Relaxed structures from a DFT study of a C vacancy near the interface of Al2O3 on 4H-SiC(0001)

They can include metastable forms and reference structures, such as a clean host or a free molecule. Learned potentials proposed many of the starting structures, and made any amorphous part.

A periodic cell (Al100C149H8O162Si150, charge +1, net moment 1 μB), relaxed in HSE06:
569
Lattice="10.6706 11.0892 0 -11.5242 11.0892 0 0.2194 0.2714 24.2736" pbc="T T T"
C -3.356 11.879 0.129
C 7.745 11.884 0.126
C -0.777 3.084 0.239
C -3.79 3.742 0.221
C -4.619 6.65 0.233
C 0.429 8.204 0.212
C -5.519 9.62 0.191
C 5.581 9.624 0.181
C -1.207 14.166 0.228
C -4.218 14.829 0.217
C -7.249 15.522 0.182
C 3.848 15.522 0.183
C -5.044 17.74 0.225
C 0.003 19.294 0.209
C 0.05 0.088 0.292
C -7.675 7.512 0.285
C 3.424 7.513 0.281
C -2.426 8.904 0.265
C -8.516 10.475 0.278
C 2.581 10.476 0.271
C -0.38 11.175 0.291
C -6.358 12.6 0.324
C 4.74 12.604 0.321
C -2.852 19.998 0.254
C 2.208 2.332 0.376
C 1.285 5.233 0.374
C -1.643 5.974 0.442
C 1.78 13.421 0.372
C 0.856 16.32 0.368
C -2.069 17.063 0.429
Si -2.497 2.519 0.798
Si -6.366 6.186 0.774
Si 4.735 6.186 0.764
Si -4.211 8.394 0.801
Si 6.89 8.397 0.789
Si -5.047 11.347 0.81
Si 6.053 11.352 0.803
Si -2.926 13.603 0.795
Si -5.923 14.352 0.847
Si 5.173 14.356 0.849
Si 0.453 1.837 0.89
Si -3.373 5.444 0.911
Si 1.698 7.013 0.865
Si -7.184 9.205 0.91
Si 3.917 9.209 0.897
Si -10.23 9.895 0.886
Si 0.866 9.896 0.881
Si -2.105 10.675 0.86
Si 8.995 10.678 0.857
Si 0.024 12.925 0.884
Si -3.798 16.532 0.901
Si 1.269 18.1 0.869
Si 2.63 4.05 1.003
Si -1.186 7.693 1
Si -8.041 12.156 0.991
Si 3.055 12.158 0.984
Si 2.201 15.14 1.003
Si -1.616 18.785 0.989
Si -0.395 4.741 1.069
Si -0.824 15.825 1.056
C -2.499 2.524 2.732
C -6.368 6.222 2.712
C 4.737 6.223 2.704
C -4.195 8.433 2.722
C 6.906 8.438 2.71
C -5.062 11.381 2.731
C 6.042 11.388 2.723
C -2.931 13.605 2.728
C 0.487 1.804 2.785
C -3.37 5.468 2.798
C 1.754 6.97 2.777
C -7.213 9.203 2.785
C 3.893 9.209 2.772
C -10.188 9.924 2.779
C 0.908 9.924 2.774
C -2.08 10.662 2.76
C 9.02 10.668 2.756
C -8.057 12.146 2.836
C 3.039 12.147 2.828
C 0.058 12.888 2.781
C -5.927 14.354 2.754
C 5.171 14.357 2.755
C 2.184 15.112 2.85
C -3.793 16.557 2.787
C 1.317 18.054 2.777
C -1.646 18.793 2.844
C 2.613 4.024 2.852
C -0.377 4.749 2.907
C -1.212 7.699 2.864
C -0.811 15.826 2.887
Si 5.188 7.949 3.345
Si -1.232 1.302 3.395
Si -2.104 4.236 3.439
Si -5.086 4.995 3.391
Si 3.051 5.758 3.398
Si -2.941 7.199 3.413
Si -5.918 7.944 3.361
Si -8.917 8.688 3.413
Si 2.19 8.699 3.387
Si -0.803 9.439 3.419
Si -3.788 10.157 3.379
Si 7.315 10.162 3.372
Si -6.76 10.908 3.417
Si 4.345 10.917 3.402
Si -9.774 11.644 3.421
Si 1.324 11.644 3.416
Si -1.661 12.388 3.394
Si -4.637 13.112 3.365
Si 6.463 13.119 3.364
Si -7.617 13.877 3.438
Si 3.48 13.878 3.433
Si -2.531 15.318 3.43
Si -5.504 16.08 3.379
Si 2.613 16.846 3.416
Si -3.366 18.29 3.402
Si -1.229 20.528 3.417
Si 0.907 3.509 3.466
Si 0.078 6.484 3.482
Si 0.478 14.596 3.461
Si -0.371 17.564 3.461
C -1.231 1.304 5.297
C 0.909 3.512 5.344
C -2.087 4.254 5.327
C -5.083 4.996 5.29
C 3.066 5.736 5.3
C -2.935 7.206 5.306
C -5.925 7.946 5.273
C 5.18 7.951 5.257
C -8.915 8.685 5.306
C 2.207 8.717 5.282
C -0.801 9.435 5.309
C -3.793 10.158 5.281
C 7.309 10.165 5.273
C -6.778 10.908 5.305
C 4.334 10.922 5.286
C -9.771 11.645 5.311
C 1.328 11.637 5.309
C -1.66 12.385 5.296
C -4.648 13.116 5.275
C 6.456 13.126 5.274
C -7.631 13.874 5.325
C 3.469 13.866 5.316
C 0.48 14.591 5.337
C -2.519 15.328 5.316
C -5.495 16.079 5.276
C 2.611 16.829 5.309
C -0.374 17.557 5.336
C -3.367 18.297 5.294
C -1.229 20.527 5.305
C 0.108 6.488 5.4
Si 0.474 1.782 5.939
Si 2.611 4.02 5.938
Si -3.378 5.485 5.927
Si 4.775 6.226 5.897
Si 1.862 7.008 5.91
Si -1.231 7.712 5.931
Si -4.224 8.439 5.918
Si 6.883 8.444 5.905
Si -7.205 9.179 5.922
Si 3.918 9.202 5.89
Si 0.905 9.912 5.922
Si -2.093 10.662 5.917
Si 9.01 10.665 5.916
Si -5.071 11.392 5.913
Si 6.037 11.401 5.905
Si -8.063 12.141 5.926
Si 3.039 12.139 5.918
Si 0.047 12.866 5.935
Si -2.951 13.608 5.925
Si 8.151 13.614 5.928
Si -5.915 14.359 5.916
Si 5.18 14.36 5.918
Si 2.187 15.1 5.937
Si -0.808 15.826 5.943
Si -3.792 16.572 5.916
Si 4.315 17.319 5.925
Si 1.331 18.052 5.945
Si -1.66 18.797 5.924
Si 0.478 21.006 5.931
Si -0.375 4.742 5.954
C 0.472 1.786 7.824
C 2.584 4.072 7.827
C -0.419 4.731 7.833
C -3.386 5.485 7.808
C 4.755 6.219 7.782
C -1.258 7.69 7.806
C -4.238 8.437 7.806
C 6.871 8.441 7.792
C -7.217 9.185 7.817
C 3.896 9.203 7.78
C 0.92 9.835 7.81
C -2.096 10.652 7.803
C 9.003 10.665 7.802
C -5.085 11.391 7.799
C 6.016 11.391 7.791
C 3.028 12.129 7.801
C -8.072 12.158 7.809
C 0.053 12.843 7.818
C -2.96 13.607 7.813
C 8.132 13.609 7.817
C -5.924 14.368 7.804
C 5.173 14.358 7.805
C 2.181 15.09 7.822
C -0.81 15.818 7.825
C -3.792 16.577 7.798
C 4.308 17.317 7.813
C 1.325 18.041 7.828
C -1.663 18.797 7.801
C 0.477 20.999 7.815
Si 3.503 7.478 8.342
Si -0.835 2.989 8.448
Si 4.318 4.506 8.436
Si -2.543 8.937 8.445
Si 8.577 8.936 8.433
Si 5.607 9.669 8.445
Si 2.607 10.413 8.442
Si -0.382 11.108 8.435
Si -3.391 11.881 8.44
Si 7.707 11.879 8.439
Si -6.354 12.638 8.423
Si 4.741 12.629 8.419
Si 1.76 13.363 8.445
Si -1.246 14.083 8.434
Si 3.89 15.587 8.44
Si -2.087 17.076 8.441
Si -5.056 17.809 8.442
Si -0.806 22.224 8.436
Si 2.174 2.299 8.454
Si 1.234 5.211 8.533
Si -1.697 5.977 8.454
Si -4.658 6.713 8.456
Si 0.399 8.141 8.501
Si -5.512 9.669 8.458
Si -8.497 10.426 8.453
Si -4.217 14.871 8.454
Si 6.869 14.865 8.459
Si 0.896 16.314 8.461
Si 3.027 18.546 8.454
Si 0.042 19.27 8.45
C 3.403 7.441 10.247
C -0.845 2.983 10.323
C -1.663 6 10.321
C -4.65 6.71 10.337
C -2.541 8.939 10.317
C 8.56 8.941 10.308
C 5.568 9.649 10.341
C 2.594 10.428 10.338
C -0.379 11.11 10.311
C -3.414 11.873 10.334
C 7.676 11.869 10.333
C -6.356 12.649 10.293
C 4.739 12.64 10.289
C -1.262 14.074 10.311
C -7.209 15.582 10.326
C 3.891 15.579 10.333
C -2.08 17.094 10.31
C -5.077 17.8 10.319
C 3.016 18.538 10.349
C 0.045 19.256 10.342
C -0.806 22.209 10.317
C 1.299 5.194 10.401
C 0.459 8.158 10.356
C -5.524 9.661 10.361
C -8.498 10.432 10.355
C -9.337 13.377 10.358
C 1.763 13.369 10.354
C -4.209 14.893 10.368
C 6.882 14.889 10.373
C 0.89 16.295 10.367
Si 0.463 1.761 10.905
Si 4.736 6.233 10.889
Si 3.853 9.165 10.914
Si 0.898 9.888 10.95
Si -2.112 10.657 10.907
Si 8.987 10.657 10.904
Si 0.039 12.85 10.893
Si -2.977 13.595 10.897
Si 8.107 13.59 10.905
Si -5.906 14.36 10.919
Si 5.183 14.354 10.919
Si 2.189 15.094 10.947
Si -0.851 15.816 10.937
Si 4.32 17.313 10.942
Si 2.622 4 10.958
Si -0.449 4.718 10.961
Si -3.34 5.548 11.04
Si 1.733 6.919 10.959
Si -1.274 7.718 10.971
Si -4.243 8.426 10.998
Si 6.861 8.425 10.986
Si -7.232 9.171 10.954
Si -5.131 11.388 10.976
Si 5.96 11.376 10.969
Si -8.041 12.159 10.958
Si 3.055 12.157 10.955
Si -3.754 16.641 11.028
Si 1.314 18.013 10.967
Si -1.679 18.816 10.956
Si 0.471 20.972 10.952
H 0.497 1.718 12.378
H 4.659 6.278 12.376
H 0.063 12.793 12.367
H 4.292 17.286 12.432
O -0.559 4.663 12.538
O -2.028 10.733 12.537
O 9.066 10.736 12.535
O -0.977 15.746 12.517
O 2.787 4.021 12.631
O 1.845 6.888 12.608
O -1.365 7.897 12.617
O -4.202 8.301 12.594
O 6.895 8.298 12.582
O 3.734 9.227 12.566
O -7.348 9.263 12.603
O 0.882 9.675 12.584
O -5.355 11.442 12.605
O 5.729 11.402 12.592
O 3.202 12.233 12.629
O -7.894 12.254 12.633
O -3.09 13.529 12.558
O 7.994 13.531 12.565
O -5.914 14.287 12.589
O 5.179 14.275 12.589
O 2.351 15.103 12.627
O -3.561 16.828 12.649
O 1.4 17.966 12.627
O -1.79 18.993 12.606
O 0.455 20.771 12.593
O -3.137 5.734 12.66
Al -6.856 10.83 13.476
Al 4.235 10.797 13.455
Al -3.43 18.523 13.545
Al -3.011 7.431 13.558
Al -7.495 13.992 13.556
Al 3.594 13.993 13.555
Al -1.741 4.072 13.689
Al 2.005 8.48 13.664
Al -0.945 9.43 13.693
Al -4.618 13.447 13.749
Al -2.155 15.162 13.674
Al 1.578 19.574 13.672
Al -1.368 20.519 13.686
Al -1.962 12.122 13.751
Al 9.126 12.118 13.755
Al 6.47 13.459 13.762
Al 2.125 16.503 13.935
Al 2.558 5.401 13.951
O -0.773 2.596 14.139
O -1.188 13.687 14.133
O -0.623 11.107 14.405
O 10.466 11.108 14.41
O -3.361 3.773 14.59
O -2.413 8.906 14.616
O -8.382 10.135 14.593
O 2.718 10.118 14.575
O -3.568 12.113 14.6
O 7.517 12.113 14.596
O -6.381 13.04 14.634
O 4.718 13.052 14.636
O -3.781 14.859 14.578
O -2.838 19.996 14.608
O 3.935 4.383 14.733
O 2.865 7.067 14.719
O 3.505 15.478 14.727
O 2.445 18.167 14.722
O 0.472 8.773 14.767
O 0.046 19.866 14.772
Al -10.018 11.03 14.874
Al 1.086 11.031 14.872
O -9.51 12.745 14.882
O 1.598 12.744 14.88
O 1.262 4.534 14.957
O 0.839 15.626 14.955
Al 0.7 2.782 15.066
O -1.331 5.198 15.069
O -5.955 10.472 15.137
O 5.139 10.461 15.122
Al 0.283 13.874 15.062
O -1.751 16.288 15.056
O -3.467 6.816 15.244
O -3.887 17.905 15.232
Al -3.146 5.136 15.735
Al -3.562 16.224 15.719
Al -4.416 11.181 15.78
Al 6.672 11.176 15.773
Al 0.142 5.476 15.985
Al -0.282 16.566 15.98
Al -7.282 9.615 16.064
Al 3.817 9.611 16.058
Al -2.95 8.382 16.225
Al -6.784 12.461 16.244
Al 4.308 12.466 16.239
Al -3.375 19.47 16.216
Al -7.083 15.473 16.422
Al 4.011 15.476 16.416
Al 2.833 7.158 16.479
Al 2.408 18.249 16.48
O -0.142 2.388 16.644
O 0.968 6.887 16.613
Al 0.371 8.616 16.598
O -10.52 10.669 16.623
O 0.58 10.67 16.619
O -0.564 13.475 16.639
O 0.542 17.976 16.613
Al -0.055 19.705 16.6
O -6.574 8.007 16.824
O 4.521 8.004 16.819
O -8.795 8.879 16.841
O 2.302 8.879 16.834
O -5.297 15.457 16.757
O 5.799 15.459 16.758
O -3.735 10.014 16.898
O 7.36 10.012 16.89
O -5.125 12.47 16.892
O 5.966 12.466 16.89
O -7.631 11.119 17.023
O 3.463 11.117 17.009
O -7.479 13.855 17.136
O 3.617 13.859 17.135
O -1.821 19.549 17.148
O -1.393 8.461 17.151
O -2.217 5.066 17.329
O 3.247 5.529 17.261
O -2.639 16.154 17.319
O 2.822 16.621 17.261
Al 0.233 0.939 17.568
O 0.346 4.702 17.64
Al -0.191 12.03 17.57
O -0.079 15.79 17.636
O -3.809 7.449 17.716
Al -4.674 14.033 17.697
Al 6.419 14.03 17.697
O -4.236 18.536 17.708
Al -1.063 3.568 17.759
Al -1.486 14.655 17.754
Al -9.18 10.435 17.856
Al 1.92 10.435 17.852
O -2.993 13.712 18.089
O 8.101 13.712 18.088
Al -5.473 7.782 18.203
Al 5.626 7.781 18.197
Al 1.879 5.162 18.417
Al -2.463 6.477 18.369
O -9.682 12.177 18.383
O 1.42 12.177 18.381
Al 1.453 16.254 18.415
Al -2.888 17.566 18.359
O -1.438 11.222 18.546
O 9.653 11.225 18.543
O 0.581 9.062 18.625
Al -8.251 13.193 18.58
Al 2.848 13.197 18.579
O 0.153 20.151 18.626
Al -3.973 10.31 18.685
Al 7.126 10.312 18.678
O -5.551 9.479 18.893
O 5.547 9.48 18.885
Al -1.2 9.069 18.976
Al -1.628 20.157 18.973
O -0.47 2.62 19.244
O 2.371 3.548 19.205
O -0.892 13.703 19.237
O 1.946 14.639 19.204
O -8.394 9.98 19.342
O 2.706 9.978 19.336
O -1.283 7.24 19.425
Al -2.375 12.545 19.401
Al 8.721 12.547 19.402
O -5.361 14.548 19.362
O 5.735 14.549 19.362
O -1.709 18.329 19.419
O -5.74 6.459 19.517
O 5.358 6.459 19.512
O 6.941 11.9 19.549
O -6.927 12.273 19.485
O 4.171 12.273 19.481
O -2.903 9.307 19.619
O 8.192 9.306 19.613
O -4.153 11.899 19.55
O 1.695 6.428 19.684
Al -6.79 10.463 19.678
Al 4.31 10.464 19.673
O 1.269 17.518 19.682
O -2.969 5.515 19.776
Al 1.78 8.418 19.841
O -3.394 16.605 19.768
Al 1.352 19.509 19.843
Al -5.05 16.206 19.946
Al -4.625 5.116 19.951
Al 1.006 2.838 20.125
Al 0.581 13.927 20.122
Al -5.609 13.139 20.457
Al 5.49 13.138 20.456
O -7.729 8.119 20.628
O 3.371 8.119 20.623
Al -1.669 6.294 20.931
Al -2.096 17.384 20.924
O -0.891 9.694 20.978
O -1.317 20.788 20.967
Al -6.67 6.887 21.061
Al 4.428 6.886 21.057
O -10.008 12.459 21.053
O 1.088 12.458 21.053
O 0.681 4.178 21.207
O -1.911 12.243 21.204
O 9.188 12.243 21.204
O 0.251 15.269 21.2
Al 1.506 5.811 21.43
Al -2.584 9.188 21.419
Al 8.516 9.192 21.411
O -6.591 10.319 21.442
O 4.507 10.32 21.437
Al 1.079 16.9 21.427
O 1.368 9.095 21.525
Al -0.373 11.352 21.502
Al 10.726 11.352 21.502
O 0.941 20.189 21.527
O 3.423 5.47 21.611
O -7.106 13.643 21.614
O 3.993 13.643 21.612
O 2.996 16.558 21.611
O -0.074 6.845 21.737
O -2.817 7.401 21.721
O -0.5 17.937 21.732
O -3.242 18.493 21.715
O -4.654 5.145 21.788
O -4.321 13.428 21.794
O 6.777 13.43 21.793
O -5.079 16.236 21.784
O -5.372 7.871 21.861
O 5.725 7.872 21.857
O -1.85 4.699 22.027
Al 3.026 9.328 22.046
O -3.836 10.356 21.977
O 7.264 10.359 21.972
O -2.279 15.789 22.02
Al -8.072 9.328 22.052
Al -8.542 12.533 22.139
Al 2.556 12.535 22.134
Al -3.27 12.03 22.384
Al 7.83 12.032 22.382
Al -3.44 3.958 22.525
Al -0.013 8.532 22.527
Al -5.352 9.589 22.497
Al 5.748 9.592 22.489
Al -3.867 15.047 22.521
Al -0.437 19.62 22.527
Al -4.213 6.783 22.577
Al -7.582 15.153 22.623
Al 3.517 15.154 22.624
Al -4.638 17.874 22.569
Al -0.257 4.223 22.749
Al -0.686 15.31 22.742
O 2.76 10.966 23.047
O 3.533 8.063 23.146
O -1.742 9.141 23.142
O -8.335 10.965 23.053
O -2.165 20.24 23.132
O 2.612 2.816 23.197
O 1.225 5.269 23.237
O -7.561 8.065 23.15
O -0.046 11.439 23.153
O -11.136 11.451 23.154
O 2.184 13.907 23.192
O 0.797 16.356 23.23
H -6.166 12.864 23.504
H 4.933 12.873 23.501
H -1.367 6.293 23.628
H -1.795 17.382 23.615
